First-principles data

amorphous In-Ga-Zn-O (In:Ga:Zn = 3:1:2), O atom (bonded to 3 In; 3.37 Å from the defect) at interstitial H (charge -1; as a hydroxyl; nearest metals Zn at 2.4 Å, Zn at 2.4 Å, Zn at 2.5 Å, In at 2.8 Å and In at 2.9 Å) | r²SCAN (remark: not checked against measurements; a learned potential made the glass; metals trap two of the electrons, and in HSE06 such forms are almost never as stable as charge +1; without the cell's charged background, about 0.2 eV higher per unit of positive charge; with the core hole its sign may differ) | initial-state contribution to the O 1s binding energy shift from the average over O atoms in the defect-free film -0.38 eV | initial-state O 1s core-level shift (CLS) from the same atom's binding energy in the pristine structure 0.05 eV
NiSi (Pnma), Ni on Si's site paired with one Si vacancy | r²SCAN (remark: this method missed its lab check on diffusion in compounds; its lowest form is Ni vacancy plus 2 × Ni on Si's site; uses lower magnetic states in which it wasn't relaxed) | migration energy along the b axis 0.61 eV | activation energy Q for diffusion ∥ b, defect formation energy plus migration barrier, stoichiometric compound at 300 °C 3.91 eV | Esp − E_unrec (∥ b), saddle point minus unreconstructed defect 0.55 eV
Ti ad-cluster of 3 atoms on W(110), lowest-energy isomer identified, without surface reaction | RPBE (remark: the same calculation in r2SCAN+rVV10 missed its lab check) | cluster binding energy per atom vs. separated adatoms on the surface (positive = bound) 0.19 eV | reaction energy for cluster(N) → cluster(N−1) + isolated adatom, all adsorbed 0.37 eV | formation energy per atom relative to the bulk metal -0.30 eV | cohesive energy per atom of the adsorbed cluster, including its bonding to the surface, vs. free atoms (positive = bound) 5.11 eV
gas-phase dissociation MgMe → Mg + CH3 | r2SCAN-D4//ωB97X-D3(BJ) (remark: not checked against measurements) | BDE(0 K) 1.15 eV
W(110)/a-SiO2/W(110) sandwich structure with 1.8 additional oxygen atoms per square nanometre, interface no. 1 | r²SCAN (remark: one small model of the interface) | areal density of electrode–oxide W-O bonds 16.7 per nm² | average W-O bond length at the electrode/oxide interface, from electrode to oxide 2.20 angstrom | areal density of electrode–oxide W-Si bonds 3.5 per nm² | average W-Si bond length at the electrode/oxide interface, from electrode to oxide 2.57 angstrom
4H-SiC (P63mc), interstitial Ti | r²SCAN (remark: the spin is unsure; a lower state may be missing) | μ_Ti in the PAW sphere at defect charge state q = +2 1.17 Bohr magnetons | μ_Ti in the PAW sphere at defect charge state q = +1 1.57 Bohr magnetons | μ_Ti in the PAW sphere at defect charge state q = 0 1.04 Bohr magnetons
gaseous Ir(dmae)⁺, cation of: (2-dimethylaminoethoxo)iridium | ωB97M-V//ωB97X-D3(BJ) | spin multiplicity of the lowest electronic state 2
pristine cobalt (0001) substrate, C atom (bonded to O and Mo, and to 3 Co of the surface; one of 2 alike) of intact adsorbed Mo(CO)6, areal coverage of 1.19 per square nanometer | r2SCAN+rVV10 (remark: at best metastable, as a reacted form is lower) | C–O bond length 1.23 angstrom | C–Mo bond length 2.28 angstrom | minimum adsorbate–substrate bond length d(C–Co) 1.95 angstrom | largest C(adsorbate)–Co(surface) bond distance 2.08 angstrom | Δz above the uppermost heavy atom of the adsorbate-free surface 1.6 angstrom